{"formula": "Ta", "sg": "Im-3m", "case": "Ar_Ta at a ⟨100⟩-type edge dislocation, ⟨100⟩(011) slip system, dislocation line along ⟨011⟩, one defect every 9.3 Å along the dislocation", "xc": "DFT-PBEsol", "distance from Ar to its nearest atom (at the core) [Å]": 2.72, "Löwdin charge of Ar (at the core) [e]": 0.36, "distance of its best site from the core's centre [Å]": 1.9, "excess Voronoi volume of its best site in the clean core [%]": 23.6}